DFT results

* MoO2Cl2 adsorbed on TiN(111) terminated by a complete F layer on the sites of the next N layer, adsorbed as the whole molecule, 1.08 per square nanometre: vdW-DF2 (remark: partly dissociated, with a bond stretched by over 18%; an idealized termination; at best metastable, as a reacted form is lower in r2SCAN+rVV10; a bond of the surface opens) shortest bond from adsorbate O to surface Ti 2.01 Å